{"compound": "monoclinic HfO₂", "space_group": "P2₁/c, monoclinic", "system": "interstitial iridium, net spin moment: 0 μB for charge +1, 1 μB for charge 0", "method": "DD-r2SCAN", "remark": "one charge is never the lowest (negative U); the carrier changes its orbital on the way; from an extrapolated curve; such barriers missed their lab check, and real ones can be far lower", "classical capture barrier from the configuration-coordinate curves (electron capture at charge +1) [eV]": 0.07}
{"compound": "wurtzite-structure GaN containing 4.17 at.% zinc and 4.17 at.% tin relative to total cations", "system": "0 GPa, Ga₄₄Zn₂Sn₂N₄₈ quasirandom supercell, single configuration", "method": "DFT (r2SCAN)", "remark": "not checked against measurements", "lattice constant a [Å]": 3.200, "lattice constant c [Å]": 5.209}
{"compound": "model SiOCH: methylated a-SiO₂, 2.8 Si-CH₃ nm⁻², 1.4 OH nm⁻²", "system": "(ethylcyclopentadienyl)(pyrrolyl)ruthenium adsorbed on a full inhibitor layer of (dimethylamino)trimethylsilane (bound by SiMe3(NMe2) + H* → SiC3H9* + C2H7N; 0.7 per nm²), A = 1.45 nm² per cell", "method": "transition-state theory on r2SCAN+rVV10", "remark": "not checked against measurements; one patch of a glass that a learned potential made; the slab may have a lower form; with estimated vibrations", "Arrhenius activation energy of molecular desorption (250 °C) [eV]": 0.57, "log10 of the prefactor of molecular desorption in s⁻¹ (250 °C)": 18.0, "log10 of the rate constant of molecular desorption in s⁻¹ (150 °C)": 11.2, "log10 of the rate constant of molecular desorption in s⁻¹ (250 °C)": 12.5}
{"compound": "adsorption system of MoCl₅ on hydroxylated ZrO₂(-111) (monoclinic phase), 4.5 bridging OH nm^-2", "system": "non-dissociative adsorption, θ = 0.75 nm⁻²", "method": "rev-vdW-DF2//r2SCAN+rVV10", "remark": "not checked against measurements; a bond of the surface opens", "adsorption energy (negative if bound) [eV]": -2.78}
{"compound": "gaseous SeI⁻", "system": "singlet, anion of: selenium monoiodide", "method": "ωB97X-D3(BJ)", "Hirshfeld charge on the Se atom [e]": -0.66, "Hirshfeld charge on the I atom [e]": -0.34}
{"compound": "rocksalt ScSe", "space_group": "Fm-3m, cubic", "system": "DFT-r2SCAN optimised crystal structure", "method": "PBEsol + Boltzmann transport with a constant relaxation time", "remark": "the same calculation in r2SCAN missed its lab check on Hall coefficients for a constant mean free path; the lattice has imaginary phonons at 295 K in one or more functionals", "ordinary weak-field Hall coefficient at 295 K (negative if electron-like) [×10⁻¹⁰ m³/C]": -2.00}
{"compound": "polar orthorhombic (Pca21) ZrO2 with Ca on 3.12% of the cation sites and compensating vacancies on 1.56% of the O sites", "system": "(111) film at +1% biaxial strain, one quasi-random Zr31CaO63 cell, lowest unconstrained path found for polarization reversal in 32 formula units", "method": "r2SCAN+rVV10", "volume per cation site (at the transition state) [Å³]": 34.21, "calculated band gap (at the transition state) [eV]": 4.29}
{"compound": "L1₂-ordered Pt₃Ag", "system": "DFT-r2SCAN optimised crystal structure", "method": "HSE06 + Boltzmann transport with a constant relaxation time", "remark": "the same calculation in r2SCAN missed its lab check on Hall coefficients for a constant mean free path", "ordinary weak-field Hall coefficient at 295 K (negative if electron-like) [×10⁻¹⁰ m³/C]": -1.70}